Computed values

ZrTeS4 (space group P2/m), 2D sheet, layer count 1
functional: EV93
remark: doubtful
hole eff. mass (directional harmonic avg.): 0.340 m_e

Sr2AgGa (space group P4/mmm), (110) surface, 8.1 Å film
functional: r2SCAN
surface energy per unit area: 0.57 J m⁻²

Cd2SnO4 (space group Pbam), Pb substituting for Cd, 1 in 8
functional: r2SCAN
lattice constant a: 5.644 Å
length of lattice vector b: 10.03 Å
unit cell dimension c: 3.219 Å
average distance from the dopant site to its 6 nearest neighbors: 2.477 Å
volume change per atom: 2.582 %

CoAl11 (space group P-3m1), neutral B interstitial, 48-atom cell
functional: PBEsol
remark: doubtful
total magnetic moment per cell: 2.121 Bohr magnetons

MoNi2Al (space group P4/mmm), Mn substituting for Mo, 1 in 8
functional: r2SCAN
lattice constant a: 2.693 Å
unit cell dimension c: 6.759 Å
average distance from the dopant site to its 12 nearest neighbors: 2.674 Å
volume change per atom: -0.166 %

Mg3Y4Ag (space group P4/mmm)
functional: r2SCAN
volume per atom: 26.6 Å³ per atom

chalcopyrite CuGaS2, Rh on the Cu site, 1 out of 8
functional: HLE16
total magnetic moment per cell: 2.004 Bohr magnetons
max. atomic spin moment m_s: 1.340 Bohr magnetons

UNi2As2 (100) surface (space group P4/nmm), slab thickness = 8.3 Å
functional: HSE06
remark: doubtful: it includes the strain energy of another functional's geometry
surface energy per unit area: 0.96 J m⁻²

SrIrZnO5 (space group C2/c), neutral O vacancy (site 1 of 3), 32-atom cell
functional: r2SCAN
remark: doubtful
electronic DOS in a window of about ±0.4 eV centered on the Fermi energy: 0.312 states/eV per atom
spin polarization around the Fermi energy: -17.71 %
total magnetic moment per cell: 5.995 Bohr magnetons
max. atomic spin moment m_s: 0.867 Bohr magnetons

GaAl5P4As2 (space group Cm), Sb on the P site (site 4 of 4), 1 out of 12
functional: HSE06@PBE
computed largest eigenvalue gap in the neighborhood of the Fermi level: 2.204 eV
computed energy gap between occupied and unoccupied states: 2.204 eV

Ag8Au2Sn2BiSb3 (space group Fmm2)
functional: rMS-RPBEl
remark: doubtful: it includes the strain energy of another functional's geometry
enthalpy of formation: 0.03 eV per atom

SrRh2SiGe (space group P4/nmm)
functional: r2SCAN
volume per atom: 18.1 Å³ per atom